ωB97X-D3(BJ) predicts that the gas-phase reaction HfCpCl3 + Si(OH)(OSiH3)3 → Hf(OH)Cl3 + Si(OSiH3)3(cyclo[CHCHCHCHCH]) (second reactant: a molecular model of a lone silanol; surface modeled: silica) has a Hf-C distance (reacting bond in the first reactant) of 2.47 Å, a Hf-C Mayer bond order (reacting bond in the first reactant) of 1.82, a Hirshfeld charge on the Hf in the first reactant of 0.56 e, a Si-O distance (reacting bond in the second reactant) of 1.63 Å, a Si-O Mayer bond order (reacting bond in the second reactant) of 1.34 and a Hirshfeld charge on the Si at the reaction site in the second reactant of 0.61 e. ωB97X-D3(BJ) gives the reactant complex of the gas-phase reaction Hf(CH3O)(MeCp)2(CH3) + Si(O)(OSiH3)2 → Hf(OSi(CH3)(OSiH3)2)(CH3O)(MeCp)2 (singlet; second reactant: a molecular model of a silanone, which is an Si=O; surface modeled: silica) a Hf-C distance (bond that the reaction breaks) of 2.50 Å, a Hf-C Mayer bond order (bond that the reaction breaks) of 0.60, a Hf-O distance (bond that the reaction forms) of 4.47 Å, a Hf-O Mayer bond order (bond that the reaction forms) of 0.00, a Si-C distance (bond that the reaction forms) of 1.93 Å and a Si-C Mayer bond order (bond that the reaction forms) of 0.87.